r2SCAN run on ordered W₀.₅Mo₀.₅Te₂ [Cmm2], 2D slab, 1 layer thick finished: CBM depth below vacuum = 3.77 eV
WC run on Li₄BaAs₂(101̄1) [R3̄m], 11.4-Å-thick slab finished: CBM depth below vacuum = 1.97 eV